First-principles data

| formula | system | method | remark | integrated IR absorption intensity per cell, polarised along the surface normal [km/mol] |
|---|---|---|---|---|
| Si(100)-(2×1), with one H on each dimer atom | band of the rock of CH3 bonded to C (mixed with the C-C stretch of CH2 bonded to C and Si; C-C stretch of CH3 bonded to C; the 2nd highest in wavenumber of 3 such; one mode per cell) at the reacting site after the step Si-H* + Si(nPr)Cl3 → Si-Si(nPr)Cl2* + HCl, 1.2 nm² cell | PBEsol | not checked against measurements; the product may have lower forms | 0.4 |
| SiO₂(101) (α-cristobalite, 4.9 single silanols/nm²) | band of the O-H stretch of weakly hydrogen-bonded OH bonded to Hf and Si (one mode per cell) at the reacting site after the step Hf-O-H* + ZrCl4 → Hf-O-ZrCl3* + HCl (earlier: HfCl4 binds at O-H and loses Cl as HCl, then H2O replaces the grafted group's Cl with OH, releasing HCl (three times)), simulation cell of 1.6 nm² | rev-vdW-DF2 | not checked against measurements; the product may have lower forms | 5.3 |
| (0001)-oriented β-Si₃N₄ with 6.0 NH₂ and 6.0 NH surface species per nm² | band of the rock of NH2 bonded to two Si (one mode per cell) at the reacting site after the step N-H* + MoCl5 → N-MoCl4* + HCl, simulation cell of 1.5 nm² | PBEsol | not checked against measurements; the product may have lower forms; less sure, as it couples to atoms that were held | 2.2 |